First-principles data

Calculations on CoTe₂I (P1̄) with r2SCAN+rVV10 yield an absorptive part ε_2 of the interband dielectric function averaged from 800 to 2500 nm of 18.